Simulation summary

compound & space group & system & functional & surface energy [J/m^2] \\
\hline
tetragonal Ca5Ga (110) & No. 123 & 10.6 Å thin film & PET-MAD-S 1.6 (machine-learned potential) & 0.56 \\